DFT results

Formula; Space group; Case; Functional; Remark; Result; measured
PbGe7SeTe7; Cm, no. 8; [100] axis strained by -4.5%, remaining dimensions unchanged; r²SCAN; -; "harmonic mean of the directional hole effective masses 0.167 mₑ; energy relative to the unstrained structure 6.963 meV atom⁻¹; uniaxial stress (+ tensile, − compressive) -1.772 GPa"; -
CuBSeS; P-4; -; WC; -; harmonic mean of the directional hole effective masses 0.540 mₑ; -
ZnAl4As4S; R3m, no. 160; biaxially strained by -1.2% in the (0001) plane; TASK; -; harmonic mean of the directional hole effective masses 0.394 mₑ; -
MnNiF6 (manganese nickel fluoride); R-3, no. 148; -; HSE06; doubtful; harmonic mean of the directional hole effective masses 8.100 mₑ; -
C14H18Br2At2N2; P-1, no. 2; -; LDA; doubtful; harmonic mean of the directional hole effective masses 3.454 mₑ; -
ZrTiO4 (zirconium titanium oxide); P-421m, no. 113; uniaxial strain ∥ [001]: -1%; LDA; -; harmonic mean of the directional hole effective masses 2.505 mₑ; -
Ca2UP2O10; C2/m; -; LDA+U; doubtful; harmonic mean of the directional hole effective masses 3.240 mₑ; -
CdS (cadmium sulfide); P63mc, no. 186; -; LDA; -; harmonic mean of the directional hole effective masses 0.295 mₑ; CdS (wurtzite, zincblende): hole mass = 0.8 m_e (300 K)